Simulation summary

* Ir(111) with Mg in a quarter of its top layer: r²SCAN+rVV10 (remark: the added element's arrangement is assumed) d-band centre of top-layer Ir relative to the Fermi level -2.08 eV
* Mo(110) with Ir in a quarter of its top layer: r²SCAN+rVV10 (remark: the added element's arrangement is assumed) d-band centre of top-layer Ir relative to the Fermi level -2.23 eV, d-band centre of top-layer Mo relative to the Fermi level -0.30 eV